{"formula": "CaMg₂ZnF₈", "sg": "Cmmm, orthorhombic", "case": "electrons in the conduction band", "xc": "HSE06 with spin–orbit coupling", "S at carrier concentration 1e+18 cm⁻³ and T = 600 K [uV/K]": -506, "S at carrier concentration 1e+19 cm⁻³ and T = 600 K [uV/K]": -310, "S at carrier concentration 1e+20 cm⁻³ and T = 600 K [uV/K]": -133}
{"formula": "C₂H₂O₄Pb", "sg": "P2₁2₁2₁, orthorhombic", "xc": "r²SCAN+rVV10 and r²SCAN", "remark": "signs depend on the cell's orientation", "piezoelectric stress coefficient e14 [C m⁻²]": -0.10, "piezoelectric stress coefficient e25 [C m⁻²]": 0.09, "piezoelectric stress coefficient e36 [C m⁻²]": -0.33}
{"formula": "Ti₅CuSb₃", "sg": "P6₃/mcm, hexagonal", "xc": "r²SCAN", "phonon free energy at 50 K [meV/atom]": 34, "phonon free energy at 100 K [meV/atom]": 31, "phonon free energy at 200 K [meV/atom]": 14, "phonon free energy at 298 K [meV/atom]": -13, "phonon free energy at 600 K [meV/atom]": -139, "phonon free energy at 1000 K [meV/atom]": -364}
{"formula": "NaZnHSe", "sg": "R-3m, rhombohedral", "case": "at 300 K", "xc": "r²SCAN", "median mean free path of heat-carrying phonons [nm]": 11, "median velocity of the phonons responsible for heat conduction [km s⁻¹]": 1.8, "median lifetime of heat-carrying phonons [ps]": 5.6}
{"formula": "HfAu₃", "sg": "Pmmn, orthorhombic", "xc": "r²SCAN", "phonon free energy at 50 K [meV/atom]": 16, "phonon free energy at 100 K [meV/atom]": 9, "phonon free energy at 200 K [meV/atom]": -21, "phonon free energy at 298 K [meV/atom]": -64, "phonon free energy at 600 K [meV/atom]": -237, "phonon free energy at 1000 K [meV/atom]": -528}
{"formula": "Ti₃Pd₄Sb₄", "sg": "I-42m, tetragonal", "xc": "r²SCAN", "αe": 0.213, "stabilisation energy of the electron polaron [meV]": 6.3, "electron polaron mass [mₑ]": 1.8, "Fröhlich α (holes)": 0.175, "E_bind of the hole polaron [meV]": 5.1, "m_pol (holes) [mₑ]": 0.90}
{"formula": "Sc₂Te₃", "sg": "P2₁/m, monoclinic", "case": "at 300 K", "xc": "r²SCAN+rVV10", "phonon thermal conductivity (κph) [W m⁻¹ K⁻¹]": 3.4, "lattice thermal conductivity κl in the absence of isotopic disorder [W m⁻¹ K⁻¹]": 3.4, "lattice thermal conductivity including grain-boundary scattering (100 nm grains) [W m⁻¹ K⁻¹]": 2.1, "lattice thermal diffusivity αL [mm²/s]": 2.5, "ρc_v [MJ/(m³ K)]": 1.33, "heat-capacity-weighted anharmonic phonon linewidth as a percentage of frequency": 1.6}
{"formula": "CaNbO₂N", "sg": "Pmc2₁, orthorhombic", "xc": "r²SCAN", "NLO coefficient d_powder [pm/V]": 28.3, "maximum SHG coefficient d for parallel pump and harmonic polarizations [pm/V]": 53.7, "Miller δ [pm/V]": 0.200}
{"formula": "CaCuAs2O7", "sg": "P21/c", "xc": "r²SCAN", "upper limit of the phonon spectrum [1/cm]": 938, "average phonon frequency ⟨ω⟩ [1/cm]": 390, "Debye temperature from the first moment of the phonon density of states [K]": 747, "largest phonon band gap [1/cm]": 196, "ZPVE [meV/atom]": 72.5, "specific heat capacity at constant volume cV (T = 298 K) [J/(g K)]": 0.552}
{"formula": "Ba₃Fe₂O₅Br₂", "sg": "I2₁3, cubic", "xc": "r²SCAN+U", "E_hull [meV/atom]": 0.0, "D_calc [g/cm^3]": 4.93}
{"formula": "Ca₄GeSi", "sg": "R-3m, rhombohedral", "case": "at 300 K", "xc": "r²SCAN", "50% quantile of the κL-weighted phonon frequency distribution [1/cm]": 72, "90% quantile of the κL-weighted phonon frequency distribution [1/cm]": 163}
{"formula": "CsBiO2", "sg": "C2/c", "case": "holes", "xc": "HSE06 with spin–orbit coupling", "maximum PF/τ at 300 K [×10¹⁰ W/(m K² s)]": 12, "maximum PF/τ at 600 K [×10¹⁰ W/(m K² s)]": 24, "maximum PF/τ at 900 K [×10¹⁰ W/(m K² s)]": 30}